We ran PET-OMat-S (machine-learned potential) on D019 GaTi3 (P6_3/mmc) (ε_biax = +1.5% in the (0001) plane) (remark: without LO-TO splitting) and found that its ω_max(Γ) is 265 cm⁻¹.